Calculated properties

crystal	symmetry	system	theory	remark	result
Ti2W3SiC6	P-62m	-	DFT-r2SCAN	-	D(E) averaged from about 0.4 eV below to about 0.4 eV above E_F 0.361 states/eV per atom
K-Bi-Pb compound K2BiPb3	R-3m	-	vdW-DF-cx	doubtful: the k-mesh, or the interpolation on it, may be too coarse	D(E) averaged from about 0.4 eV below to about 0.4 eV above E_F 0.431 states/eV per atom; E_mix (ref. KBi2 and KPb2, both Fd-3m) -5.220 meV per atom
LaPd2Sb2 (lanthanum palladium antimonide)	P4/nmm	Ca replacing La (Ca_{La}), substituted fraction x = 1/6	DFT-r2SCAN	-	D(E) averaged from about 0.4 eV below to about 0.4 eV above E_F 0.369 states/eV per atom
1T-lithium titanium disulfide	P-3m1	neutral Li self-interstitial (Li_{i}), 36-site supercell	DFT-PBEsol	-	D(E) averaged from about 0.4 eV below to about 0.4 eV above E_F 0.433 states/eV per atom
IrRuSe4 (iridium ruthenium selenide)	P2_1/c	-	WC	doubtful	D(E) averaged from about 0.4 eV below to about 0.4 eV above E_F 0.476 states/eV per atom
niobium	I4/mmm	biaxially strained by +1.5% in the (001) plane	DFT-PBEsol	doubtful	D(E) averaged from about 0.4 eV below to about 0.4 eV above E_F 1.339 states/eV per atom
Ta3Ge5Si	C2	neutral Ta vacancy (next to 9 Ge and 1 Si), 27-atom cell	DFT (LDA)	-	D(E) averaged from about 0.4 eV below to about 0.4 eV above E_F 0.339 states/eV per atom
WMoSe2Te2	Pm	Sb substituting for Se (site 3 of 4), 6.25% Sb	PBE+D3(BJ)	-	D(E) averaged from about 0.4 eV below to about 0.4 eV above E_F 0.305 states/eV per atom